Computed values

compound; space group; case; functional; remark; result
LiNiO6I; P312; -; PET-MAD-S 1.6 (machine-learned potential); without LO-TO splitting; highest phonon wavenumber at q = 0 (without LO–TO splitting) 689 cm⁻¹
RuCuAl4; I422; -; DFT (LDA); -; DOS near EF (about ±0.2 eV) 0.514 states/eV per atom
BiTaO4 (bismuth tantalate); I4_1/amd; (110) slab, 5.3 Å thick film; DFT-PBE; -; surface energy γ 0.5 J/m^2
Mg3ZnF8; Immm; neutral missing fluorine atom (VF) (site 1 of 3), supercell of 36 atoms; RPBE; -; "total spin magnetic moment of the cell 1 μB; maximum site-projected spin moment 0.018 μB"
Mg6O4SeS; P-3m1; substitutional bismuth impurity at the sulfur site (BiS), sublattice concentration 1/4; DFT-PBEsol; -; "lattice constant a 3.251 Å; unit-cell parameter c 16.57 Å; average nearest-neighbor distance at the 6-coordinate dopant site 2.703 Å; change in average atomic volume 3.077 %"
GaAlN2; P3m1; (11-20) surface, 4.7 Å film; PBE+D3(BJ); -; CBM depth below vacuum 3.8 eV
SnGeO4; P2_1/c; -; SevenNet-l3i5 (machine-learned potential); -; V/N 10 A^3/atom
Mg2Ni; I4/mcm; (101) slab, 9.9 Å thick film; DFT (LDA); -; surface energy γ 1.3 J/m^2